- monoclinic BaCu<sub>2</sub>SiSe<sub>2</sub>Te<sub>2</sub> [C2]: DSH theoretical E<sub>gap</sub> 2.30 eV
- ε-Ag3Sn [Pmmn]: HSE06 theoretical E<sub>gap</sub> 0.00 eV [lab value: band gap 0 eV (a metal, no gap)]
- AgCuIn [I4mm], -4.5% biaxial strain in the (100) plane: TM theoretical E<sub>gap</sub> 0.00 eV
- orthorhombic CoNiAl<sub>2</sub> [Pmc2<sub>1</sub>]: HISS (remark: doubtful: it relaxed to a cell whose proportions differ from the given one's by over 8%) theoretical E<sub>gap</sub> 0.00 eV
- rhombohedral ordered CdBeS<sub>1.5</sub>Se<sub>0.5</sub> [R3m], -1.5% strain along the [1-100] axis, no transverse cell relaxation: HSE06 theoretical E<sub>gap</sub> 2.59 eV
- rhombohedral HfSnPtSe<sub>6</sub> [R3], external pressure of 4.5 GPa: HSE06+D3(BJ) theoretical E<sub>gap</sub> 0.57 eV
- orthorhombic Rb<sub>2</sub>VCl<sub>3</sub>F [Immm]: SCAN+rVV10 (remark: not the ground state) theoretical E<sub>gap</sub> 1.52 eV
- CdAl4P4Te [R3m], +2% uniaxial strain along [11-20], other dimensions held: HISS theoretical E<sub>gap</sub> 1.06 eV
- MgCrO4 [Cmcm]: HSE06 theoretical E<sub>gap</sub> 3.61 eV
- cubic Sr<sub>2</sub>RuAlO<sub>6</sub> [Fm-3m]: PBEsol (remark: not the ground state) theoretical E<sub>gap</sub> 0.00 eV
- cubic TaCu<sub>2</sub>In [Fm-3m]: OFR2 theoretical E<sub>gap</sub> 0.00 eV
- hexagonal YAu<sub>5</sub> [P6/mmm]: TM theoretical E<sub>gap</sub> 0.00 eV
- Ba2MgO2I2 [I4/mmm]: PBEsol theoretical E<sub>gap</sub> 3.39 eV
- tetragonal zinc titanium nitride [I-42d]: TASK theoretical E<sub>gap</sub> 2.37 eV
- RuGa2 [Fddd], at 4.5 GPa: LDA theoretical E<sub>gap</sub> 0.18 eV [lab value: RuGa2 (Fddd) at ambient pressure: band gap 0.42 eV (thermal gap)]
- orthorhombic ScV<sub>3</sub>O<sub>4</sub>Cl<sub>4</sub> [Fmm2]: HSE12 theoretical E<sub>gap</sub> 3.33 eV
- TaNiAl [Imma]: optPBE-vdW theoretical E<sub>gap</sub> 0.00 eV
- Rb2ZrF4Cl2 [C2/m], on the lattice of Rb2TiF4Cl2: HSE06 theoretical E<sub>gap</sub> 6.76 eV
- tetragonal Pb<sub>4</sub>Bi<sub>2</sub>O [I4/mmm], at the lattice parameters of Ca<sub>4</sub>Bi<sub>2</sub>O: HSE06 theoretical E<sub>gap</sub> 0.00 eV
- tetragonal Ta<sub>3</sub>Li<sub>2</sub> [I4/mmm], at the lattice parameters of Ta<sub>3</sub>Cu<sub>2</sub>: r2SCAN theoretical E<sub>gap</sub> 0.00 eV
- rhombohedral Mg<sub>6</sub>CdO<sub>7</sub> [R-3m], at the lattice parameters of Mg<sub>6</sub>ZnO<sub>7</sub>: HSE06 theoretical E<sub>gap</sub> 4.41 eV
- Be3Hg2ZnS6 [P3m1]: r2SCAN+D4+SOC theoretical E<sub>gap</sub> 0.64 eV
- KHClI [Pm], at 2 GPa: SCAN+rVV10 theoretical E<sub>gap</sub> 4.03 eV
- orthorhombic LaLuAg<sub>2</sub>Cu<sub>2</sub>Zn<sub>6</sub> [Imm2], ε<sub>biax</sub> = +1.6% in the (010) plane: HSEsol theoretical E<sub>gap</sub> 0.00 eV